Computed values

MgIn3N4 [P-43m]; r2SCAN+rVV10; spin polarization of the current (negative for minority spin): 0.00 %; root-mean-square Fermi speed ⟨v_F²⟩^(1/2): 3.05 10⁵ m/s; minimum plasma energy ħω_p over all directions: 2.89 eV; resistivity–mean free path product: 18.6 10⁻¹⁶ Ω m²; minimum ρλ over the transport axes: 18.6 10⁻¹⁶ Ω m²; resistivity scaling figure of merit ρ0 × λ (worst axis): 18.6 10⁻¹⁶ Ω m²
Cu3In [I4/mmm]; r2SCAN+rVV10; spin polarization of the current (negative for minority spin): 0.00 %; root-mean-square Fermi speed ⟨v_F²⟩^(1/2): 13.20 10⁵ m/s; minimum plasma energy ħω_p over all directions: 9.11 eV; resistivity–mean free path product: 7.6 10⁻¹⁶ Ω m²; minimum ρλ over the transport axes: 7.1 10⁻¹⁶ Ω m²; resistivity scaling figure of merit ρ0 × λ (worst axis): 7.8 10⁻¹⁶ Ω m²
ZrGe [Pnma]; r2SCAN meta-GGA; spin polarization of the current (negative for minority spin): 0.00 %; minimum plasma energy ħω_p over all directions: 2.31 eV; largest plasma energy ħω_p along any direction: 2.46 eV; resistivity–mean free path product: 45.1 10⁻¹⁶ Ω m²; minimum ρλ over the transport axes: 43.8 10⁻¹⁶ Ω m²; resistivity scaling figure of merit ρ0 × λ (worst axis): 47.1 10⁻¹⁶ Ω m²
Ag3Zn2In [P-3m1]; r2SCAN meta-GGA; spin polarization of the current (negative for minority spin): 0.00 %; minimum plasma energy ħω_p over all directions: 6.77 eV; largest plasma energy ħω_p along any direction: 7.97 eV; resistivity–mean free path product: 11.7 10⁻¹⁶ Ω m²; minimum ρλ over the transport axes: 11.0 10⁻¹⁶ Ω m²; resistivity scaling figure of merit ρ0 × λ (worst axis): 13.6 10⁻¹⁶ Ω m²